Computed values

At the PBEsol on HSE06 geometries level, a defect pair of aluminum substituting for boron and a boron-on-nitrogen antisite in hexagonal BN (at the measured lattice, charge +1, spin 1/2, about Cs symmetry, nucleus: N with 3 B at 1.40 to 1.46 Å, 2.71 Å from the atom with the most spin, mean of 2 alike) shows an a_iso(¹⁴N) of 0.65 MHz, a ¹⁴N dipolar HFCC A_dip (A∥ = A_iso + 2A_dip) of 2.31 MHz, a ¹⁴N nuclear quadrupole coupling constant of 0.67 MHz and a spin-up minus spin-down electron count in the atom's Voronoi cell of 0.043 electrons.

According to r2SCAN on HSE06 geometries, a defect pair of iron substituting for gallium and the nitrogen self-interstitial in GaN (charge 0, spin 2, about Cs symmetry, nucleus: N with 3 Ga at 1.92 to 1.95 Å and 1 Fe at 1.99 Å, 1.99 Å from the atom with the most spin, mean of 2 alike) (remark: in a test radical the isotropic part was over 25% off the all-electron value) has an a_iso(¹⁴N) of 6.26 MHz and a ¹⁴N dipolar HFCC A_dip (A∥ = A_iso + 2A_dip) of 0.97 MHz.

At the r2SCAN on HSE06 geometries level, Mg on Al's site next to O on N's site in wurtzite AlN in P63mc (charge +1, spin 1/2, about Cs symmetry, nucleus: N with 3 Al at 1.91 Å and 1 Mg at 2.21 Å, with the most spin) (remark: in a test radical the isotropic part was over 25% off the all-electron value) shows an a_iso(¹⁴N) of 25.9 MHz and a ¹⁴N dipolar HFCC A_dip (A∥ = A_iso + 2A_dip) of 22.9 MHz.